Computed values

Within ωB97M-V//ωB97X-D3(BJ), the gas-phase dissociative electron attachment e⁻ + Ge(allyl)Me3 → GeMe3 + allyl⁻ (remark: not checked against measurements) is found to have a thermochemical threshold energy at 0 K of 2.30 eV.

Ta<sub>Hf</sub> in monoclinic HfO<sub>2</sub> (space group P2<sub>1</sub>/c) (charge state +1, free-carrier scattering neglected, defect concentration 1 × 10²⁰ cm⁻³, directionally averaged) was studied in r2SCAN + T-matrix and Boltzmann transport (remark: this method missed its lab check on dopants that give free carriers; the defect's scattering is probably a little low; the change in the bonds probably reaches beyond the atoms calculated; the host's anharmonic force constants fit less well than usual), where its lattice thermal conductivity at 300 K (with only the defect's force-constant change) equals 12.8 W/(m K).